Calculated properties

tetragonal Ti-Co compound TiCo3(100) slab (space group I4/mmm), 5.3 Å film by DFT (r2SCAN) (remark: doubtful: it includes the strain energy of another functional's geometry) → surface energy 2.50 J/m²
FeCo2Ni4 (space group R3m), Li substituting for Ni (next to 3 Co and 9 Ni), 25% Li by r²SCAN+rVV10 → mean density of states in a window of roughly ±0.4 eV centred on E_F 0.806 states/eV per atom, spin polarisation of the electronic states near the Fermi level -66.02 %, cell spin magnetic moment 8.505 μB, maximum local spin moment 2.894 μB
MgTi2CuZn2CdSi2 (space group Amm2) by DFT (r2SCAN) → average distance from Ti to its 15 nearest neighbors 3.006 Å
Mg3HfNi4 (space group P4/mmm), neutral Mg vacancy (next to 1 Hf, 5 Mg and 8 Ni), 32-atom cell, from the pure elements by DFT (r2SCAN) → E_form 2.34 eV
monoclinic Ca-La-Ru compound CaLa2Ru (space group C2/m) by PET-MAD-S 1.6 (machine-learned potential) → Hill-averaged shear modulus G_H 12.65 GPa, E_VRH 32.79 GPa, ν (Hill average) 0.296, polycrystalline longitudinal sound velocity 2.814 km/s, S-wave velocity of the polycrystalline material 1.514 km/s, Debye temperature from elastic constants 159.3 K
rhombohedral Sr3Gd4O9 (strontium gadolinium oxide) (space group R3), neutral vacant oxygen site (VO) (site 1 of 3), 32-atom cell, from the pure elements by hybrid DFT (HSE06) (remark: doubtful: it includes the strain energy of another functional's geometry) → E_form 6.18 eV
tetragonal BaIn2Te4 (barium indium telluride) (space group P4/nbm), (101) surface plane, 13.6 Å film by hybrid DFT (HSE06) → calculated VBM–CBM gap 1.78 eV
rhombohedral CsBrF6 (cesium hexafluorobromate) (space group R-3m), (11-20) surface plane, 5.8 Å film by r²SCAN-L → EA 4.05 eV
Ag2Cd4Tl2S7Cl (space group Cm), close pair by hybrid DFT (HSE06) (remark: doubtful) → calculated largest energy gap near the Fermi level 0.869 eV
tetragonal Ga2AsBi(110) slab (space group I-42d), 19.1 Å film by hybrid DFT (HSE06) → calculated VBM–CBM gap 0.66 eV
monoclinic NiSiO3 (nickel metasilicate) (space group C2/c) by optB88-vdW (remark: doubtful: it includes the strain energy of another functional's geometry) → E_f -2.02 eV atom⁻¹
chalcopyrite CuBSe2 (space group I-42d), Mn substituting for B, 1 in 10 by hybrid DFT (HSE06) → calculated largest energy gap near the Fermi level 2.084 eV, calculated ε(lowest unoccupied) − ε(highest occupied) 0.000 eV, cell spin magnetic moment 4 μB, maximum local spin moment 4.283 μB
V2Ir9Cu (space group P4/mmm) by DFT (r2SCAN) → mean density of states in a window of roughly ±0.4 eV centred on E_F 0.759 states/eV per atom
monoclinic Cd3Hg4ZnTe8 (cadmium mercury zinc telluride) (space group Pm) by SCAN0 → calculated largest energy gap near the Fermi level 1.188 eV, calculated ε(lowest unoccupied) − ε(highest occupied) 1.188 eV
rhombohedral ordered Ba0.8Ca0.2Te(11-20) slab (space group R-3m), 7.2 Å film by HISS → EA 2.41 eV
WCr4 (space group I4/m), (110) surface, 13.7 Å film by DFT (PBEsol) → mean density of states in a window of roughly ±0.2 eV centred on E_F 0.776 states/eV per atom
La2Cu4Ga3Sn (space group C222), Au substituting for Ga (5-fold site), 1 in 9 by N12 (remark: doubtful: it includes the strain energy of another functional's geometry) → substitutional energy 0.52 eV
CaAg2Ga2 (space group P4/nmm) by DFT (PBEsol) → E_f -0.31 eV atom⁻¹
Mg4Rh2PtAu (space group R-3m), (10-10) surface, 6.4 Å film by r²SCAN+SOC (remark: doubtful: it includes the strain energy of another functional's geometry) → surface energy 1.73 J/m²
BeHgS2 (space group I-42d), (110) surface, 7.7 Å film by hybrid DFT (HSE06) → calculated VBM–CBM gap 3.12 eV
AlB2-type vanadium diboride(10-11) slab (space group P6/mmm), 15.6 Å film by PBEsol+DMFT → long-time d-shell moment in the paramagnet (maximum over sites) 0.196 μB, largest instantaneous d-shell moment m_inst 1.780 μB, effective mass enhancement 1.190
Ga5P2AsSb2 (space group C2), neutral Ga-on-Sb antisite (site 2 of 2), 30-atom cell by hybrid DFT (HSE06) → calculated largest energy gap near the Fermi level 0.453 eV, calculated ε(lowest unoccupied) − ε(highest occupied) 0.000 eV
monoclinic Zr-Ni compound Zr2Ni7(001) slab (space group C2/m), 6.0 Å film by DFT (LDA) → workfunction 5.13 eV
Z-phase TaCrN (space group P4/nmm) by DFT (PBEsol) → a 2.993 Å, c-axis length 7.287 Å, D_calc 12.56 g/cc, mean nearest-neighbour distance 2.070 Å, minimum nearest-neighbour distance 2.036 Å
orthorhombic Li-Ag-Cu compound LiAg4Cu (space group Amm2) by hybrid DFT (HSE06) → mean density of states in a window of roughly ±0.4 eV centred on E_F 0.247 states/eV per atom
tetragonal SrLaAs2O8 (space group I-4) by PBEsol+D3(BJ) → mean density of states in a window of roughly ±0.4 eV centred on E_F 0.759 states/eV per atom
Sc2In3GaN6 (space group Pm), neutral Sc vacancy (site 1 of 2), 24-atom cell by B3LYP (remark: doubtful: the moment doesn't fit the electron count, so bands are partly filled on this k-mesh) → calculated ε(lowest unoccupied) − ε(highest occupied) 0.000 eV, cell spin magnetic moment 1.25 μB, maximum local spin moment 0.436 μB
orthorhombic Ag2WO4 (silver tungstate) (space group Pnnm) by r²SCAN+D3(BJ)-ATM → calculated largest energy gap near the Fermi level 1.724 eV, calculated ε(lowest unoccupied) − ε(highest occupied) 1.724 eV; vs measured: Ag2WO4 (β): optical gap 2.93 eV (powder, UV-vis diffuse reflectance)
tetragonal Pb3SnS2Se2(110) slab (space group P4/mmm), 8.9 Å film by DFT (r2SCAN) → ionization potential (IP) 4.33 eV
Cu2Al, (10-10) film, about 11 Å thick ({211} on the underlying cubic axes), with In for the outermost Al by hybrid DFT (HSE06) → calculated VBM–CBM gap 0.00 eV
rhombohedral KClF2 (space group R-3m), chlorine-site bromine (BrCl), 1 in 8 by hybrid DFT (HSE06) (remark: doubtful: it includes the strain energy of another functional's geometry) → substitutional energy -0.46 eV
monoclinic ordered WSe1.5Te0.5 (space group Pm), 2D form, 1 layer by HSE12s (remark: doubtful: this k-mesh is coarse for a metal) → ionization potential (IP) 5.50 eV